the gas-phase TaH2(CH3)Cl2 + BH3 ligand-exchange product complex before dissociation into TaH3Cl2 and BH2CH3 (singlet) was studied in ωB97X-D3(BJ), where its Ta–C distance (bond broken in the reaction) equals 3.77 Å, its Mayer bond order of the Ta–C bond broken in the reaction equals 0.00, its B–H distance (bond broken in the reaction) equals 1.28 Å, its Mayer bond order of the B–H bond broken in the reaction equals 0.58, its d(Ta–H) for the bond formed by the reaction equals 1.95 Å and its MBO of the Ta–H bond that forms in the reaction equals 0.37. Within ωB97X-D3(BJ), the product complex of the gas-phase protolysis TaCp(CO)4 + HCl → TaCl(CO)4 + CpH (singlet) is found to have a Ta–C distance (bond broken in the reaction) of 2.29 Å, a Mayer bond order of the Ta–C bond broken in the reaction of 2.23, a H–Cl distance (bond broken in the reaction) of 4.65 Å, a Mayer bond order of the H–Cl bond broken in the reaction of 0.00, a d(Ta–Cl) for the bond formed by the reaction of 2.47 Å and a MBO of the Ta–Cl bond that forms in the reaction of 0.88.